First-principles data

Q: What does MACE-MPA-0 (machine-learned potential) give for zincblende Si0.5Ge0.5?
A: The modulus of rigidity (Hill average) is 42.90 GPa, the Hill-averaged Young's modulus is 108.1 GPa and the energy per atom referenced to the Imm2 structure is 11.09 meV per atom.

Q: What does PET-OMAD-S (machine-learned potential) give for trigonal Zn4SSeTe2 (#156)?
A: The modulus of rigidity (Hill average) is 25.32 GPa, the Hill-averaged Young's modulus is 65.99 GPa, the C11 is 90.37 GPa, the C12 is 40.59 GPa, the C13 is 32.66 GPa and the C33 is 110.5 GPa.

Q: What does SevenNet-0 (machine-learned potential) give for monoclinic ZrTaSi4 (#12)?
A: The modulus of rigidity (Hill average) is 47.89 GPa, the Hill-averaged Young's modulus is 129.7 GPa, the VRH Poisson's ratio is 0.354, the longitudinal acoustic velocity (polycrystalline average) is 5.623 km s⁻¹, the transverse wave speed c_T in a polycrystalline solid is 2.672 km s⁻¹ and the elastic Debye temperature θ_D is 356.2 K.

Task: estimate the GFN1-xTB (tight binding) result for SC16 GaAs (Pa-3).
Answer: modulus of rigidity (Hill average) 32.26 GPa, Hill-averaged Young's modulus 80.55 GPa, C11 98.26 GPa, C12 30.94 GPa, C44 31.35 GPa and VRH Poisson's ratio 0.248
In the lab, GaAs (F-43m) shows a shear modulus of 46.6 GPa and a Young's modulus of 116 GPa. In the lab, GaAs (sphalerite, F-43m) shows a Poisson's ratio of 0.29.

Q: What does MACE-MPA-0 (machine-learned potential) give for B2 TiRu (Pm-3m)?
A: The modulus of rigidity (Hill average) is 101.9 GPa, the Hill-averaged Young's modulus is 266.7 GPa, the C11 is 418.4 GPa, the C12 is 138.4 GPa and the C44 is 82.26 GPa.

Q: What does SevenNet-0 (machine-learned potential) give for orthorhombic GePbCSn (#25) (remark: doubtful: it relaxed to a cell whose proportions differ from the given one's by over 8%)?
A: The modulus of rigidity (Hill average) is 14.57 GPa, the Hill-averaged Young's modulus is 40.22 GPa, the VRH Poisson's ratio is 0.381, the longitudinal acoustic velocity (polycrystalline average) is 3.273 km s⁻¹, the transverse wave speed c_T in a polycrystalline solid is 1.438 km s⁻¹ and the elastic Debye temperature θ_D is 167.1 K.

Q: What does SevenNet-0 (machine-learned potential) give for ZrV2 (Fd-3m) (on the lattice of ZrFe2)?
A: The modulus of rigidity (Hill average) is 18.26 GPa, the Hill-averaged Young's modulus is 53.31 GPa, the C11 is 247.4 GPa, the C12 is 210.8 GPa, the C44 is 18.23 GPa and the VRH Poisson's ratio is 0.460.

Task: estimate the rigid-ion Morse (force field) result for Mg2GeO4 (P-3m1).
Answer: modulus of rigidity (Hill average) 47.98 GPa, Hill-averaged Young's modulus 125.4 GPa, C11 146.3 GPa, C12 79.89 GPa, C13 62.09 GPa and C33 308.1 GPa
As measured, Mg2GeO4 (spinel, Fd-3m) has a shear modulus of 110 GPa (single crystal, 298 K).

Q: What does optB88-vdW give for cubic HfZn (#221)?
A: The modulus of rigidity (Hill average) is 45.25 GPa, the Hill-averaged Young's modulus is 120.0 GPa, the C11 is 142.8 GPa, the C12 is 100.6 GPa, the C44 is 75.00 GPa and the VRH Poisson's ratio is 0.326.

Task: estimate the DFT (r2SCAN) result for trigonal K2PdC2 (#164) (on the lattice of Rb2PdC2).
Answer: modulus of rigidity (Hill average) 13.13 GPa, Hill-averaged Young's modulus 33.71 GPa, C11 26.09 GPa, C12 7.55 GPa and C13 5.55 GPa

Task: estimate the r2SCAN+rVV10 result for ilmenite-type MnNiO3.
Answer: modulus of rigidity (Hill average) 114.3 GPa, Hill-averaged Young's modulus 292.6 GPa, C11 393.9 GPa, C12 151.0 GPa, C13 146.0 GPa and C33 324.7 GPa

Task: estimate the SevenNet-0 (machine-learned potential) result for magnesium aluminate spinel.
Answer: modulus of rigidity (Hill average) 87.67 GPa, Hill-averaged Young's modulus 225.6 GPa and energy per atom referenced to the Imma structure -45.76 meV per atom
Experiment gives it a shear modulus of 108.5 GPa (spinel, 298 K) and a Young's modulus of 238 GPa (spinel, ceramic, 298 K).

Task: estimate the DFT (PBE) result for Cd2ZnS3 (P3m1) (on the lattice of Cd2ZnSe3).
Answer: modulus of rigidity (Hill average) 18.72 GPa, Hill-averaged Young's modulus 46.09 GPa, C11 53.43 GPa, C12 18.04 GPa and C13 11.77 GPa

Task: estimate the PET-MAD-S 1.6 (machine-learned potential) result for Sr2Y2CP2 (P-6m2).
Answer: modulus of rigidity (Hill average) 23.70 GPa, Hill-averaged Young's modulus 62.20 GPa, C11 98.42 GPa, C12 56.15 GPa, C13 25.02 GPa and C33 93.29 GPa

Q: What does DFT (PBE) give for cubic K8SeO3 (#221)?
A: The modulus of rigidity (Hill average) is 6.49 GPa, the Hill-averaged Young's modulus is 17.73 GPa, the C11 is 47.85 GPa, the C12 is 9.22 GPa and the C44 is 2.46 GPa.

Q: What does PET-MAD-S 1.6 (machine-learned potential) give for HfNb5N6 (P-6m2)?
A: The modulus of rigidity (Hill average) is 180.4 GPa, the Hill-averaged Young's modulus is 435.8 GPa, the C11 is 492.3 GPa, the C12 is 167.2 GPa, the C13 is 83.69 GPa and the C33 is 580.9 GPa.